transition-state theory on r2SCAN+rVV10 run on amorphous SiO2 with 4.1 OH per nm², reaction O-H* + Mo(PhEt)2 → O-Mo(PhEt)(PhEt·H)* (Mo(PhEt)2 = bis(ethylbenzene)molybdenum) at a full inhibitor layer of bis(dimethylamino)dimethylsilane (bound by SiMe2(NMe2)2 + H* → SiC4H12N* + C2H7N; 2.1 per nm²), less one molecule per cell,, 1.45 nm² cell, gas at 10 Pa (remark: not checked against measurements; a lower path may exist; a spectator ligand has slipped on or left its metal; an unconfirmed saddle; one patch of a glass that a learned potential made; the reference layer relaxed to a lower form; the slab has a lower form; with estimated vibrations) finished: lg(r_net / s⁻¹) per site, competing pathways excluded, T = 150 °C = -22.3, lg(r_net / s⁻¹) per site, competing pathways excluded, T = 250 °C = -18.4, lg(r_net / s⁻¹) per site, competing pathways excluded, T = 350 °C = -15.9
transition-state theory on optB88-vdW//r2SCAN+rVV10 run on amorphous Si3N4, surface groups: 4.3 NH2/nm² + 4.3 NH/nm², reaction Mo(CO)6 → Mo(CO)5* + CO at a full inhibitor layer of hexafluoroacetylacetone (enol) (bound by Hhfac + NH2* → C5HO2F6* + NH3; 1.7 per nm²), less one molecule per cell,, at a gas pressure of 10 Pa, in a 1.16 nm² simulation cell (remark: not checked against measurements; its edge-sharing tetrahedra may be unusually reactive; one patch of a glass that a learned potential made; the slab has a lower form; with estimated vibrations) finished: lg(r_net / s⁻¹) per site, competing pathways excluded, T = 150 °C = -9.6, lg(r_net / s⁻¹) per site, competing pathways excluded, T = 250 °C = -7.8, lg(r_net / s⁻¹) per site, competing pathways excluded, T = 350 °C = -6.6